Computed values

When single Sb atom on S-deficient freestanding monolayer 1T-ZrS2, with a closest pair of S atoms removed from the top and bottom surfaces (at the top of the penetration barrier) is calculated with r2SCAN+rVV10, the distance from the sheet's mid-plane is 0.00 angstrom, the Bader effective charge of Sb, positive for electron loss is -0.40 e, the Hirshfeld-partitioned spin magnetization on Sb is 0.01 μB, the total spin magnetic moment is 1 μB, the r_min(Sb–Zr) is 2.69 angstrom and the sheet distortion energy (E_dist) is 1.32 eV.

When the reaction NH2* + phenol → OPh* + NH3 on amorphous Si3N4 surface with 4.3 NH2 nm⁻² and 4.3 NH nm⁻² (lateral cell area 1.16 nm², under 10 Pa of gas) is calculated with transition-state theory on rev-vdW-DF2//r2SCAN+rVV10 (remark: not checked against measurements; its edge-sharing tetrahedra may be unusually reactive; one patch of a glass that a learned potential made; the slab has a lower form; with estimated vibrations), the E_a for desorption of the gaseous product (Arrhenius, 250 °C) is 0.42 eV and the log10(k_des/s⁻¹) of the gaseous product at 250 °C is 12.2.

When the gas-phase reaction SnH3Et → SnH2 + C2H6 is calculated with ωB97M(2)//PBE0-D3(BJ) (remark: not checked against measurements), the reaction enthalpy at 298 K is 54.9 kJ/mol.

We ran ωB97M-V//ωB97X-D3(BJ) on the gas-phase dissociation Sb(OEt)3⁻ → Sb(OEt)2⁻ + OEt (remark: not checked against measurements; a structure keeps a stray imaginary mode) and found that its ΔE_diss(0 K) is 2.21 eV.

We ran rev-vdW-DF2 on the reaction Ru(CH3CH(CH2)CH3)F4* → RuF4* + CH3CH(CH2)CH3* on Al-terminated RuAl(100) (remark: this method puts whole depositions too far uphill) and found that its reaction energy at infinite separation of the adsorbed species is -0.30 eV.

When cubic Cu (copper) (Fm-3m) (pure shear stress on the (111) plane in the [-1-12] direction) is calculated with r²SCAN (remark: past the first instability in r2SCAN), the ρv² of the slowest elastic wave under 14% shear strain is -3.7 GPa and the ρv² of the slowest elastic wave under 24.5% shear strain is -20.8 GPa.

We ran r²SCAN on Al-substituted Si3Ge (P-4m2, 3.12% of Ge atoms replaced, dopant density 3.8×10²⁰ cm⁻³) (ordered alloy, periodically repeated neutral dopants, lattice constants fixed at the undoped r2SCAN values, no SOC) (remark: not checked against measurements) and found that its energy of the conduction valley at 0.33 of the way from Γ to Z relative to the band edge (undoped host) is 0.189 eV and its change on doping in the energy of the conduction valley at 0.33 of the way from Γ to Z relative to the band edge is -0.009 eV.

We ran a mean-field microkinetic model on RPBE//rev-vdW-DF2 (worse than guessing on published processes) on the Mo(acac)3–O2–H2 thermal ALD process for Mo on Mo(110) (doses: 10 Pa for 2 s then 100 Pa for 10 s then 100 Pa for 10 s, with 5 s purges, acac: acetylacetonate) (remark: this model missed its lab check; the precursor already loosens a ligand as it lands; the model has no sink for the precursor's carbon, so any that stays limits growth; saturation is unsure, as dense layers rebuild the surface; self-limited growth) and found that its net Mo loading per cycle at T = 400 °C is 0.80 atoms/nm².

We ran ωB97M-V//ωB97X-D3(BJ) on gaseous InMe2(OCH2CF3) (name: dimethyl(2,2,2-trifluoroethoxo)indium) and found that its r_rms of the extra electron's orbital in the relaxed anion is 2.2 angstrom.

When F-43m 3C-SiC with Sb impurities filling 3.12% of the Si sites (N_Sb = 1.5×10²¹ cm⁻³) (regularly spaced neutral dopants, constrained to the pristine r2SCAN cell, no SO coupling) is calculated with HSE06 on r2SCAN geometries (remark: this method missed its lab check), the Fermi energy measured from the top of the valence band is 2.822 eV, the optical (conductivity) effective mass of electrons is 0.361 m_e and the unscreened free-carrier plasma energy is 2.40 eV.

We ran r2SCAN on HSE06 geometries on H(i)-V(Ga) in monoclinic InGaZnO4 (indium gallium zinc oxide) (P2/m) (Ga and Zn ordered in rows, charge -1, spin 1/2, about C1 symmetry, nucleus: H with 1 O at 0.98 Å, part of the defect, 2.71 Å from the atom with the most spin) (remark: this charge is never the stable one) and found that its isotropic ¹H HFCC a_iso is 0.10 MHz, its ¹H dipolar hyperfine coupling T (A∥ = a_iso + 2T) is 2.31 MHz and its Voronoi spin population of the atom is -0.002 electrons.

When GaMe3 adsorbed on fluorinated rutile TiO2(110), with 5.2 terminal F and 5.2 bridging F per nm² (coverage 0.87 per nm², reacted: split into GaCH3 (on F and O) and C2H6 (unbound), 2 Ga-C bonds opened and 1 C-C bond formed) is calculated with HSE06-D3//r2SCAN+rVV10 (remark: not checked against measurements; depends on the slab's thickness; the surface is metastable, as it has a lower form; other products may be lower), the reactive adsorption energy E_ads vs. gas-phase adsorbate (more negative = stronger binding) is -2.69 eV.

When F(i)-Ge(Si) in quartz (silicon(IV) oxide) (P3_221) (charge 0, spin 1/2, about C1 symmetry, nucleus: Si with 4 O at 1.61 to 1.62 Å, 4.29 Å from the atom with the most spin) is calculated with HSE (remark: HSE06, which gave the structure, may spread the hole too far; the isotropic part lacks core polarization), the ²⁹Si isotropic hf coupling (A_xx + A_yy + A_zz)/3 is 0.91 MHz and the anisotropic ²⁹Si hyperfine constant b (A∥ = a + 2b) is -0.13 MHz.

When a Zn atom (bonded to 3 O; 3.36 Å from the defect) at an O vacancy holding one H (charge +1; as H on metal; the missing O was bonded to 1 In and 3 Zn; nearest metals Zn at 1.6 Å, Zn at 2.3 Å, In at 2.3 Å, Zn at 2.9 Å and Zn at 3.6 Å) in amorphous In-Zn-O with In:Zn = 1:2 is calculated with HSE06 on r2SCAN geometries (remark: such values missed their lab check; a learned potential made the glass; includes a lasting rearrangement of the glass), the QCC C_Q for Zn-67 is 48.2 MHz.

When an O atom (bonded to 1 In, 2 Ga and 1 Zn at 1.91 to 2.31 Å) in amorphous In-Ga-Zn-O (In:Ga:Zn = 1:1:4) (pristine structure from quench run 2) is calculated with HSE06 on r2SCAN geometries (remark: such values missed their lab check; a learned potential made the glass), the ¹⁷O quadrupolar coupling constant C_Q is -2.78 MHz.

We ran B3LYP-D4/C-PCM on the first TS on the Hf–O cleavage pathway for F⁻ attack on the HfO2 model cluster Hf(OH)3-OHf(OH)3 in aqueous solution (no further explicit waters, etchant at 1 mol/L, a path on which the metal first binds the new group; at this point: Hf-F forms) and found that its length of the Hf–O bond to the leaving group is 1.975 angstrom, its imag. freq. (abs. value) is 56 cm-1, its Hf-F distance (forming bond) is 3.102 angstrom and its ∠(incoming group···central atom–leaving group) is 91 degrees.